Computed values

Task: estimate the r²SCAN result for Ti$_{2}$C (Fd$\bar{3}$m).
Answer: density 4.47 g/cm³, cohesive energy 6.41 eV/atom and states at Fermi level 0.376 per eV per atom